First-principles data

EAM (force field) run on CoPt3Ni2 in #10 finished: lowest Γ-point phonon frequency excluding acoustic modes (imaginary reported as negative) = 55.60 cm^-1
PET-OMAD-S (machine-learned potential) run on corundum-type indium sesquioxide in #167, ε_biax = -1% in the (0001) plane finished: lowest Γ-point phonon frequency excluding acoustic modes (imaginary reported as negative) = 122.1 cm^-1
DFT (PBE) run on MgTl2As2 in R-3m, on the lattice of MgAl2As2 finished: lowest Γ-point phonon frequency excluding acoustic modes (imaginary reported as negative) = 39.76 cm^-1
PET-OMat-S+D3(BJ) (machine-learned potential) run on In2B3N4P in #44 finished: lowest Γ-point phonon frequency excluding acoustic modes (imaginary reported as negative) = 58.84 cm^-1
DFT (PBEsol) run on BiNiO3 in R3c finished: lowest Γ-point phonon frequency excluding acoustic modes (imaginary reported as negative) = 99.97 cm^-1
DFT (PBEsol) run on TiSiC2 in #156, using the HfSiC2 cell parameters finished: lowest Γ-point phonon frequency excluding acoustic modes (imaginary reported as negative) = 108.5 cm^-1, average high-frequency dielectric constant = 13.01, direction-averaged n(0) = 3.607
DFT (PBEsol) run on YAlN2 in #166 finished: lowest Γ-point phonon frequency excluding acoustic modes (imaginary reported as negative) = 179.9 cm^-1
MACE-MPA-0 (machine-learned potential) run on InGaAl2O6 in #8 finished: lowest Γ-point phonon frequency excluding acoustic modes (imaginary reported as negative) = 106.0 cm^-1
PBE+D3(BJ) run on Ge2CO2 in I-4m2, -1% biaxial strain in the (001) plane finished: lowest Γ-point phonon frequency excluding acoustic modes (imaginary reported as negative) = 160.7 cm^-1, average high-frequency dielectric constant = 4.896, direction-averaged n(0) = 2.213
rev-vdW-DF2 run on disilicon hexabromide in #12 finished: lowest Γ-point phonon frequency excluding acoustic modes (imaginary reported as negative) = 22.88 cm^-1
SevenNet-l3i5 (machine-learned potential) run on PbGe7 in #25 finished: lowest Γ-point phonon frequency excluding acoustic modes (imaginary reported as negative) = 40.22 cm^-1
PET-MAD-S 1.6 (machine-learned potential) run on In2AlP2Sb in #119 finished: lowest Γ-point phonon frequency excluding acoustic modes (imaginary reported as negative) = 46.99 cm^-1
MACE-MPA-0 (machine-learned potential) run on ZrV4N5 in #166 finished: lowest Γ-point phonon frequency excluding acoustic modes (imaginary reported as negative) = 83.51 cm^-1
PET-OMat-S (machine-learned potential) run on CaCuFe4O8 in #160 finished: lowest Γ-point phonon frequency excluding acoustic modes (imaginary reported as negative) = 121.4 cm^-1
DFT (PBEsol) run on spinel magnesium gallium oxide in #227 finished: lowest Γ-point phonon frequency excluding acoustic modes (imaginary reported as negative) = 132.6 cm^-1, average high-frequency dielectric constant = 3.678, direction-averaged n(0) = 1.918, n_e − n_o = 0.000; vs expt.: refractive index 1.869 (spinel, single crystal, at 800 nm, ellipsometry)
PET-OMat-S (machine-learned potential) run on TiZrC2 in P63mc finished: lowest Γ-point phonon frequency excluding acoustic modes (imaginary reported as negative) = 112.2 cm^-1